When an O atom (bonded to 1 Ga and 3 Zn; 3.42 Å from the defect) at interstitial H (charge -1; as a hydroxyl; nearest metals Zn at 2.6 Å, Zn at 2.6 Å, Zn at 2.6 Å, Ga at 2.6 Å and Zn at 2.8 Å) in amorphous InGaZnO_x (In/Ga/Zn molar ratio 1/3/6) is calculated with r²SCAN (remark: such values missed their lab check; a learned potential made the glass; it may ionize in a larger cell; metals trap two of the electrons, and in HSE06 such forms are almost never as stable as charge +1; includes a lasting rearrangement of the glass), the nuclear quadrupole coupling constant C_Q of ¹⁷O is -2.90 MHz and the asymmetry parameter of the nuclear quadrupole interaction is 0.72.
When an O atom (bonded to 4 In; 3.79 Å from the defect) at interstitial H (charge +1; as a hydroxyl; nearest metals In at 2.6 Å, In at 2.6 Å, In at 2.6 Å, In at 2.7 Å and Zn at 2.8 Å) in amorphous InZnO_x (In/Zn = 2/1) is calculated with LAK on r2SCAN geometries (remark: such values missed their lab check; a learned potential made the glass; includes a lasting rearrangement of the glass), the nuclear quadrupole coupling constant C_Q of ¹⁷O is -2.96 MHz.
We ran r²SCAN on an O atom (bonded to 2 Ga and 1 Zn; 3.76 Å from the defect) at an O vacancy holding two H (charge 0; as two H on metals; the missing O was bonded to 2 Ga and 2 Zn; nearest metals Ga at 2.2 Å, Ga at 2.4 Å, Zn at 2.5 Å, Zn at 2.6 Å and Ga at 3.6 Å) in amorphous Ga-Zn oxide (Ga:Zn = 2:1) (remark: such values missed their lab check; a learned potential made the glass; the sign means little, as η is near 1) and found that its nuclear quadrupole coupling constant C_Q of ¹⁷O is -4.45 MHz and its asymmetry parameter of the nuclear quadrupole interaction is 0.96.
When an O atom (bonded to 1 Ga and 2 Zn; 3.89 Å from the defect) at interstitial H (charge +1; as a hydroxyl; nearest metals Zn at 2.3 Å, Zn at 2.3 Å, Ga at 2.4 Å, Zn at 2.5 Å and Ga at 3.0 Å) in amorphous GaZnO_x (Ga/Zn = 1/1) is calculated with HSE06 on r2SCAN geometries (remark: such values missed their lab check; a learned potential made the glass), the nuclear quadrupole coupling constant C_Q of ¹⁷O is 3.84 MHz.
When an O atom (neighbours Zn at 1.87 Å (which has 3 O), Zn at 1.89 Å (4 O), Zn at 1.89 Å (4 O), Zn at 2.20 Å (5 O); 3.66 Å from the defect) at an O vacancy (charge +2; the missing O was bonded to 4 Zn; nearest metals Zn at 2.3 Å, Zn at 2.4 Å, Zn at 2.6 Å, Zn at 3.3 Å and Zn at 3.4 Å) in amorphous GaZnO_x (Ga/Zn = 1/5) is calculated with HSE06 on r2SCAN geometries (remark: such values missed their lab check; a learned potential made the glass), the nuclear quadrupole coupling constant C_Q of ¹⁷O is 3.49 MHz and the asymmetry parameter of the nuclear quadrupole interaction is 0.39.
We ran LAK on r2SCAN geometries on an O atom (bonded to 3 In and 1 Ga; to 3 In without the defect; 2.85 Å from the defect) at interstitial H (charge +1; as a hydroxyl; nearest metals Ga at 2.5 Å, In at 2.6 Å, Ga at 2.6 Å, Ga at 2.7 Å and In at 2.8 Å) in amorphous InGaO_x (In/Ga = 1/1) (remark: such values missed their lab check; a learned potential made the glass; includes a lasting rearrangement of the glass) and found that its nuclear quadrupole coupling constant C_Q of ¹⁷O is 1.81 MHz.
We ran LAK on r2SCAN geometries on an O atom (bonded to 3 Ga; 3.34 Å from the defect) at an O vacancy holding one H (charge +1; as H on metal; the missing O was bonded to 2 Ga and 1 Zn; nearest metals Ga at 1.6 Å, Zn at 2.3 Å, Ga at 2.8 Å, Ga at 2.8 Å and Ga at 3.2 Å) in amorphous GaZnO_x (Ga/Zn = 5/1) (remark: such values missed their lab check; a learned potential made the glass) and found that its nuclear quadrupole coupling constant C_Q of ¹⁷O is 5.18 MHz.
We ran LAK on r2SCAN geometries on an O atom (bonded to 4 In at 2.09 to 2.24 Å) in amorphous InGaZnO_x (In/Ga/Zn molar ratio 10/1/1) (defect-free, quenched sample 6) (remark: such values missed their lab check; a learned potential made the glass) and found that its nuclear quadrupole coupling constant C_Q of ¹⁷O is 3.10 MHz.
When an O atom (bonded to 2 In and 1 Zn; 2.68 Å from the defect) at interstitial H (charge -1; as a hydroxyl; nearest metals Zn at 2.3 Å, In at 2.4 Å, Zn at 2.5 Å, Zn at 2.6 Å and In at 3.1 Å) in amorphous InZnO_x (In/Zn = 1/2) is calculated with r²SCAN (remark: such values missed their lab check; a learned potential made the glass; it may ionize in a larger cell; metals trap two of the electrons, and in HSE06 such forms are almost never as stable as charge +1; includes a lasting rearrangement of the glass), the nuclear quadrupole coupling constant C_Q of ¹⁷O is 3.21 MHz and the asymmetry parameter of the nuclear quadrupole interaction is 0.37.
We ran HSE06 on r2SCAN geometries on an O atom (bonded to 2 In and 1 Ga; 3.99 Å from the defect) (the higher in coupling of 2 such) at an O vacancy holding one H (charge -1; as H on metal; the missing O was bonded to 4 In; nearest metals In at 2.0 Å, In at 2.2 Å, In at 2.4 Å, In at 2.6 Å and Ga at 3.4 Å) in amorphous InGaO_x (In/Ga = 2/1) (remark: such values missed their lab check; a learned potential made the glass; it may ionize in a larger cell; metals trap two of the electrons, and in HSE06 such forms are almost never as stable as charge +1; includes a lasting rearrangement of the glass) and found that its nuclear quadrupole coupling constant C_Q of ¹⁷O is 5.86 MHz.
When an O atom (bonded to 3 Ga; 3.46 Å from the defect) at interstitial H (charge -1; as a hydroxyl; nearest metals Ga at 2.4 Å, Ga at 2.4 Å, Ga at 2.5 Å, In at 2.6 Å and Ga at 2.8 Å) in amorphous In-Ga-Zn oxide (In:Ga:Zn = 1:4:1) is calculated with r²SCAN (remark: such values missed their lab check; a learned potential made the glass; metals trap two of the electrons, and in HSE06 such forms are almost never as stable as charge +1; includes a lasting rearrangement of the glass), the nuclear quadrupole coupling constant C_Q of ¹⁷O is 6.24 MHz and the asymmetry parameter of the nuclear quadrupole interaction is 0.25.
When an O atom (bonded to 3 In; 3.66 Å from the defect) at an O vacancy holding one H (charge +1; as H on metal; the missing O was bonded to 1 In and 3 Ga; nearest metals Ga at 1.9 Å, Ga at 1.9 Å, Ga at 2.2 Å, In at 2.3 Å and Ga at 3.4 Å) in amorphous InGaO_x (In/Ga = 1/2) is calculated with LAK on r2SCAN geometries (remark: such values missed their lab check; a learned potential made the glass), the nuclear quadrupole coupling constant C_Q of ¹⁷O is 4.07 MHz.
We ran LAK on r2SCAN geometries on an O atom (bonded to 1 In and 3 Zn; 2.92 Å from the defect) at two interstitial H from a split H2 (charge 0; as one H on metal and a hydroxyl; the metals nearest to either H are Zn at 1.6 Å, Zn at 2.3 Å, Zn at 2.4 Å, Zn at 2.4 Å and Zn at 2.6 Å) in amorphous InZnO_x (In/Zn = 1/3) (remark: such values missed their lab check; a learned potential made the glass) and found that its nuclear quadrupole coupling constant C_Q of ¹⁷O is 1.53 MHz.
When an O atom (bonded to 1 In and 2 Ga; 3.77 Å from the defect) at an O vacancy holding two H (charge 0; as two H on metals; the missing O was bonded to 2 Ga and 1 Zn; nearest metals Zn at 1.7 Å, Ga at 1.9 Å, Ga at 2.1 Å, Ga at 3.1 Å and Zn at 3.3 Å) in amorphous InGaZnO_x (In/Ga/Zn molar ratio 1/2/1) is calculated with HSE06 on r2SCAN geometries (remark: such values missed their lab check; a learned potential made the glass), the nuclear quadrupole coupling constant C_Q of ¹⁷O is 5.40 MHz.
When an O atom (bonded to 3 Ga; 2.04 Å from the defect) at an O vacancy (charge +2; the missing O was bonded to 3 Ga; nearest metals Ga at 2.1 Å, Ga at 2.4 Å, Ga at 3.0 Å, Ga at 3.1 Å and Ga at 3.6 Å) in amorphous InGaO_x (In/Ga = 1/5) is calculated with LAK on r2SCAN geometries (remark: such values missed their lab check; a learned potential made the glass; includes a lasting rearrangement of the glass), the nuclear quadrupole coupling constant C_Q of ¹⁷O is 6.03 MHz.
When an O atom (bonded to 1 Ga and 2 Zn; 2.90 Å from the defect) at interstitial H (charge -1; as H on metal; nearest metals Ga at 1.6 Å, Zn at 2.9 Å, Zn at 3.1 Å, Ga at 3.2 Å and Zn at 3.4 Å) in amorphous GaZnO_x (Ga/Zn = 1/2) is calculated with HSE06 on r2SCAN geometries (remark: such values missed their lab check; a learned potential made the glass; usually not the lowest form at this charge), the nuclear quadrupole coupling constant C_Q of ¹⁷O is 5.62 MHz.
When an O atom (bonded to 2 In and 1 Ga; 2.85 Å from the defect) at interstitial H (charge -1; as a hydroxyl; nearest metals Zn at 2.6 Å, In at 2.6 Å, In at 2.9 Å, In at 2.9 Å and In at 3.0 Å) in amorphous InGaZnO_x (In/Ga/Zn molar ratio 2/1/2) is calculated with HSE06 on r2SCAN geometries (remark: such values missed their lab check; a learned potential made the glass; it may ionize in a larger cell; metals trap two of the electrons, and in HSE06 such forms are almost never as stable as charge +1), the nuclear quadrupole coupling constant C_Q of ¹⁷O is 4.80 MHz.
When an O atom (bonded to 1 In, 1 Ga and 1 Zn; 1.85 Å from the defect) at interstitial H (charge -1; as a hydroxyl; nearest metals Ga at 2.4 Å, Ga at 2.8 Å, Zn at 2.8 Å, In at 2.9 Å and In at 3.1 Å) in amorphous InGaZnO_x (In/Ga/Zn molar ratio 2/3/1) is calculated with HSE06 on r2SCAN geometries (remark: such values missed their lab check; a learned potential made the glass; it may ionize in a larger cell; metals trap two of the electrons, and in HSE06 such forms are almost never as stable as charge +1; includes a lasting rearrangement of the glass), the nuclear quadrupole coupling constant C_Q of ¹⁷O is 3.26 MHz.
We ran LAK on r2SCAN geometries on an O atom (bonded to 2 In and 1 Ga; 3.85 Å from the defect) at two interstitial H from a split H2 (charge 0; as one H on metal and a hydroxyl; the metals nearest to either H are In at 1.9 Å, In at 2.4 Å, Ga at 2.4 Å, In at 2.5 Å and In at 2.9 Å) in amorphous In-Ga oxide (In:Ga = 3:1) (remark: such values missed their lab check; a learned potential made the glass) and found that its nuclear quadrupole coupling constant C_Q of ¹⁷O is 3.40 MHz.
When an O atom (bonded to 4 In at 2.18 to 2.28 Å) (the higher in coupling of 2 such) in amorphous InZnO_x (In/Zn = 5/1) (defect-free, quenched sample 6) is calculated with LAK on r2SCAN geometries (remark: such values missed their lab check; a learned potential made the glass), the nuclear quadrupole coupling constant C_Q of ¹⁷O is 1.84 MHz.
We ran r²SCAN on an O atom (bonded to 2 Ga and 1 Zn; to 1 Ga and 2 Zn without the defect; 2.62 Å from the defect) at an O vacancy with one H 2.1 Å away (charge -1; as H on metal; the missing O was bonded to 1 In, 1 Ga and 1 Zn; the metals nearest to the vacant site are Zn at 1.5 Å, Ga at 1.6 Å, In at 2.4 Å, Ga at 3.1 Å and Zn at 3.3 Å) in amorphous InGaZnO_x (In/Ga/Zn molar ratio 1/3/2) (remark: such values missed their lab check; a learned potential made the glass; the structure isn't a minimum in HSE06; metals trap two of the electrons, and in HSE06 such forms are almost never as stable as charge +1) and found that its nuclear quadrupole coupling constant C_Q of ¹⁷O is 5.66 MHz and its asymmetry parameter of the nuclear quadrupole interaction is 0.15.
When an O atom (bonded to 3 Ga; 3.01 Å from the defect) at an O vacancy holding one H (charge +1; as H on metal; the missing O was bonded to 3 Ga; nearest metals Ga at 1.7 Å, Ga at 1.9 Å, Ga at 2.8 Å, Ga at 2.9 Å and Ga at 3.2 Å) in am-Ga2O3 is calculated with HSE06 on r2SCAN geometries (remark: such values missed their lab check; a learned potential made the glass), the nuclear quadrupole coupling constant C_Q of ¹⁷O is 5.73 MHz.
When an O atom (bonded to 4 Zn; 2.66 Å from the defect) at interstitial H (charge +1; as a hydroxyl; nearest metals Zn at 2.4 Å, Zn at 2.4 Å, Zn at 2.5 Å, In at 2.7 Å and Zn at 2.7 Å) in amorphous InZnO_x (In/Zn = 1/5) is calculated with LAK on r2SCAN geometries (remark: such values missed their lab check; a learned potential made the glass), the nuclear quadrupole coupling constant C_Q of ¹⁷O is 2.44 MHz.
When an O atom (bonded to 2 In and 2 Zn; 3.17 Å from the defect) at an O vacancy with one H 2.1 Å away (charge -1; as H on metal; the missing O was bonded to 2 Ga and 1 Zn; the metals nearest to the vacant site are Ga at 1.4 Å, Ga at 1.4 Å, Zn at 1.9 Å, Ga at 3.8 Å and In at 3.8 Å) in amorphous InGaZnO4 with a low mass density of 5.24 g cm⁻³ is calculated with LAK on r2SCAN geometries (remark: such values missed their lab check; a learned potential made the glass; metals trap two of the electrons, and in HSE06 such forms are almost never as stable as charge +1), the nuclear quadrupole coupling constant C_Q of ¹⁷O is 2.24 MHz.
We ran r²SCAN on an O atom (bonded to 4 In; 2.75 Å from the defect) at an O vacancy with one H 2.5 Å away (charge -1; as H on metal; the missing O was bonded to 3 In; the metals nearest to the vacant site are In at 1.7 Å, In at 2.0 Å, In at 2.5 Å, In at 3.3 Å and In at 4.0 Å) in am-In2O3 (remark: such values missed their lab check; a learned potential made the glass; it may ionize in a larger cell; metals trap two of the electrons, and in HSE06 such forms are almost never as stable as charge +1; the sign means little, as η is near 1) and found that its nuclear quadrupole coupling constant C_Q of ¹⁷O is -3.92 MHz and its asymmetry parameter of the nuclear quadrupole interaction is 0.99.
We ran r²SCAN on an O atom (bonded to 3 In and 1 Zn; 2.94 Å from the defect) at an O vacancy holding one H (charge -1; as H on metal; the missing O was bonded to 2 In and 2 Zn; nearest metals Zn at 1.9 Å, In at 2.2 Å, In at 2.3 Å, Zn at 2.3 Å and Zn at 3.0 Å) in amorphous In-Ga-Zn oxide (In:Ga:Zn = 3:1:1) (remark: such values missed their lab check; a learned potential made the glass; it may ionize in a larger cell; metals trap two of the electrons, and in HSE06 such forms are almost never as stable as charge +1) and found that its nuclear quadrupole coupling constant C_Q of ¹⁷O is -2.32 MHz and its asymmetry parameter of the nuclear quadrupole interaction is 0.64.
When an O atom (bonded to 3 In and 1 Zn; 3.37 Å from the defect) at an O vacancy (charge 0; the missing O was bonded to 1 Ga and 3 Zn; nearest metals Zn at 1.6 Å, Ga at 1.7 Å, Zn at 2.3 Å, Zn at 2.5 Å and In at 3.2 Å) in amorphous InGaZnO_x (In/Ga/Zn molar ratio 3/2/1) is calculated with LAK on r2SCAN geometries (remark: such values missed their lab check; a learned potential made the glass), the nuclear quadrupole coupling constant C_Q of ¹⁷O is -2.19 MHz.
When an O atom (neighbours Zn at 1.92 Å (which has 4 O), Zn at 1.93 Å (4 O), In at 2.08 Å (5 O); 2.77 Å from the defect) at an O vacancy holding one H (charge -1; as H on metal; the missing O was bonded to 3 In and 1 Zn; nearest metals In at 2.0 Å, In at 2.1 Å, Zn at 2.4 Å, Zn at 3.2 Å and Zn at 3.2 Å) in amorphous In-Ga-Zn oxide (In:Ga:Zn = 2:1:3) is calculated with r²SCAN (remark: such values missed their lab check; a learned potential made the glass; it may ionize in a larger cell; metals trap two of the electrons, and in HSE06 such forms are almost never as stable as charge +1; includes a lasting rearrangement of the glass), the nuclear quadrupole coupling constant C_Q of ¹⁷O is 3.99 MHz and the asymmetry parameter of the nuclear quadrupole interaction is 0.77.